We ran an optimally tuned hybrid (PBE-based, with a spin-orbit correction) on Na$_2$LiBiO$_4$ in P2/c, #13 and found that its calculated excess of the least direct gap over the band gap, by the optimally tuned hybrid is 0.14 eV.
When MgSb2O5 in P-1 is calculated with r²SCAN, the volume is 17 Å³/atom.
When Mg2SnP2Te in I-4m2 is calculated with r²SCAN+rVV10, the shear modulus is 20 GPa and the Young's modulus is 53 GPa.
We ran r²SCAN+U+rVV10 on CuSiO$_3$ (copper(II) metasilicate) in P4/m, #83 and found that its largest atomic moment is 0.74 μB, its magnetisation is 0.00 T and its lead of parallel spins over the best other order is -2 meV per magnetic atom.
We ran r²SCAN on a (111) slab of NiIr$_3$Si$_2$ in P$\bar{4}$m2, #115 (spin-restricted) and found that its surface energy is 2.2 J/m2.
When a (100) slab of InAl$_3$Sb$_4$ in P$\bar{4}$3m, #215 is calculated with r²SCAN+rVV10, the surface energy is 0.9 J/m2.
When a (100) slab of HfTaO$_3$N in P2$_1$, #4 is calculated with r²SCAN (remark: on (100), next to Hf and O), the barrier to splitting gaseous H2 in r2SCAN is 0.15 eV, the barrier to splitting adsorbed H2 in r2SCAN is 0.42 eV, the transition-state energy for splitting H2 in r2SCAN is 0.15 eV and the energy of H2's fragments side by side in r2SCAN is -0.06 eV.
We ran r²SCAN on Sr21Ti9O40 in P1 and found that its volume is 14 Å³/atom.
We ran r²SCAN+U on NdNiO$_3$ in Pnma, #62 (remark: 4f moments left out) and found that its largest atomic moment is 1.42 μB, its magnetisation is 0.21 T, its size of the spin polarisation at Fermi level is 100 % and its lead of parallel spins over the best other order is 38 meV per magnetic atom. Experimentally, NdNiO3 (Pnma) has an ordered moment of 2 μB (perovskite, for Nd, 0.2 K, large-moment Nd site).
We ran r²SCAN on a (110) slab of Heusler ScPd$_2$Sn and found that its work function is 4.0 eV.
When SrV2O6 in Pbcn is calculated with r²SCAN, the bulk modulus is 100 GPa.
We ran the study of doping limits (r²SCAN, against HSE06's band edges) on Ba$_2$ThTiO$_6$ in R$\bar{3}$, #148 and found that its p-type doping limit above the valence-band top is 1.11 eV and its n-type doping limit below the conduction-band bottom is -0.04 eV.
We ran r²SCAN on the (102) surface of FeCo2Si3 in P212121 and found that its work function is 5.0 eV.
When HeNi2Si4 in R-3m (no spin) is calculated with r²SCAN, the energy of formation is -0.1 eV/atom.
We ran r²SCAN on CaNi$_3$Al$_2$ in P4/nmm, #129 and found that its bulk modulus is 47 GPa.
When Ag$_{12}$Ge$_6$OS$_{12}$ in P1, #1 is calculated with r²SCAN, the bulk modulus is 49 GPa.
We ran r²SCAN on the (201) surface of TcZn3In8Sn4P16 in P-4m2 and found that its surface energy is 0.8 J/m2.
We ran HSE on Pd$_6$AsS in C2, #5 and found that its density is 10.28 g/cm³ and its energy above competing phases is 39 meV/atom.
We ran r²SCAN on Li3Ta8Ir8Al3Sn5 in Pmm2 and found that its density is 13.01 g/cm³, its energy above competing phases is 4 meV/atom and its cohesive energy is 6.32 eV/atom.
When Mg$_3$Zn$_{11}$O$_{14}$ in Cm, #8 is calculated with r²SCAN+rVV10, the energy of formation is -1.9 eV/atom.
We ran r²SCAN+rVV10 on CsCuTiSeS$_2$ in C222$_1$, #20 and found that its calculated least direct gap is 1.60 eV.
When Sc$_3$TaO$_7$ in Cmcm, #63 is calculated with r²SCAN, the shear modulus is 99.5 GPa and the Young's modulus is 254 GPa.
We ran r²SCAN on a (114) slab of HfGe$_2$ (hafnium digermanide) in Pmmn, #59 and found that its work function is 4.4 eV.
We ran r²SCAN+rVV10 on SnP$_3$ (tin triphosphide) in R$\bar{3}$m, #166 and found that its bulk modulus is 52 GPa.
We ran r²SCAN on a (0001) slab of Sr$_3$V$_2$O$_8$ (strontium orthovanadate) in R$\bar{3}$m, #166 and found that its surface energy is 0.8 J/m2.
We ran r²SCAN+rVV10 on ScWO$_3$(OH)$_3$ in P6$_3$, #173 and found that its energy of formation is -2.2 eV/atom.
When Sr2Mg2As2Se in R-3m is calculated with r²SCAN, the density is 4.02 g/cm³, the energy above competing phases is 1 meV/atom and the cohesive energy is 3.69 eV/atom.
When Cu3AgBe4 in No. 123 is calculated with r²SCAN, the volume is 10 Å³/atom.
We ran G0W0@r²SCAN (with r²SCAN's spin-orbit coupling added) on KAsF$_6$ (potassium hexafluoroarsenate(V)) in R$\bar{3}$, #148 and found that its calculated least direct gap by G0W0 with spin-orbit coupling is 11.08 eV and its calculated excess of the least direct gap over the band gap by G0W0 with spin-orbit coupling is 0.00 eV.
We ran r²SCAN on Ta$_2$AlSi$_2$ in P4/mbm, #127 and found that its bulk modulus is 198 GPa.
We ran r²SCAN on Zr$_2$Pd$_2$CuAu$_3$ in P2$_1$/m, #11 and found that its calculated band gap is 0.0 eV.
When Ta2S in P4/nmm is calculated with r²SCAN+rVV10, the shear modulus is 71 GPa and the Young's modulus is 174 GPa.